{"compound": "tetragonal InLiO", "space_group": "P-42m", "method": "PBEsol", "enthalpy of formation [eV atom⁻¹]": -0.96}
{"compound": "orthorhombic TaVSe5", "space_group": "Pmn21", "method": "r²SCAN", "remark": "doubtful: it includes the strain energy of another functional's geometry", "enthalpy of formation [eV atom⁻¹]": -0.51}